First-principles data

full-Heusler Ba2AuSb; r²SCAN+rVV10; G-modulus 19.5 GPa; modulus of elasticity 49.7 GPa; Poisson ratio 0.28; mass per unit volume 7.15 g/cm³; bulk modulus of elasticity 36.8 GPa; universal anisotropy index A^U 0.21
Ti2Zn5Sn [Pbam, #55]; r²SCAN; G-modulus 66.8 GPa; modulus of elasticity 167 GPa; Poisson ratio 0.25; mass per unit volume 7.22 g/cm³; bulk modulus of elasticity 110 GPa; universal anisotropy index A^U 0.13
Zr2VIr3 [P6_3/mmc, #194]; r²SCAN; G-modulus 105 GPa; modulus of elasticity 275 GPa; Poisson ratio 0.31; mass per unit volume 13.6 g/cm³; bulk modulus of elasticity 239 GPa; universal anisotropy index A^U 0.67
Hf2GeC MAX phase; r²SCAN; G-modulus 103 GPa; modulus of elasticity 257 GPa; Poisson ratio 0.24; mass per unit volume 11.6 g/cm³; bulk modulus of elasticity 165 GPa; universal anisotropy index A^U 0.09
Ba3Ti4O9 [C2, #5]; r²SCAN+U; G-modulus 60.8 GPa; modulus of elasticity 158 GPa; Poisson ratio 0.30; mass per unit volume 5.73 g/cm³; bulk modulus of elasticity 132 GPa; universal anisotropy index A^U 0.88
Cr2SbS2 [P2_1/m, #11]; r²SCAN; G-modulus 32.4 GPa; modulus of elasticity 76.8 GPa; Poisson ratio 0.19; mass per unit volume 4.85 g/cm³; bulk modulus of elasticity 39.1 GPa; universal anisotropy index A^U 0.66
SrZr(PO4)2 [P-3m1, #164]; r²SCAN; G-modulus 45.4 GPa; modulus of elasticity 114 GPa; Poisson ratio 0.26; mass per unit volume 3.63 g/cm³; bulk modulus of elasticity 71.9 GPa; universal anisotropy index A^U 1.3
CeRhSb [Pnma, #62]; r²SCAN; G-modulus 38.4 GPa; modulus of elasticity 102 GPa; Poisson ratio 0.33; mass per unit volume 8.95 g/cm³; bulk modulus of elasticity 97.0 GPa; universal anisotropy index A^U 0.35
ScRhIr6 [Fm-3m]; r²SCAN; G-modulus 189 GPa; modulus of elasticity 471 GPa; Poisson ratio 0.25; mass per unit volume 18.6 g/cm³; bulk modulus of elasticity 309 GPa; universal anisotropy index A^U 0.27
chalcopyrite CuBS2; r²SCAN; G-modulus 69.4 GPa; modulus of elasticity 175 GPa; Poisson ratio 0.26; mass per unit volume 4.09 g/cm³; bulk modulus of elasticity 123 GPa; universal anisotropy index A^U 0.56
C15H11N3O3 [Cc, #9]; r²SCAN+rVV10; G-modulus 6.5 GPa; modulus of elasticity 17.1 GPa; Poisson ratio 0.31; mass per unit volume 1.52 g/cm³; bulk modulus of elasticity 12.8 GPa; universal anisotropy index A^U 4.9
HfZr2In [P4/mmm, #123]; r²SCAN; G-modulus 58.4 GPa; modulus of elasticity 147 GPa; Poisson ratio 0.26; mass per unit volume 8.97 g/cm³; bulk modulus of elasticity 103 GPa; universal anisotropy index A^U 0.72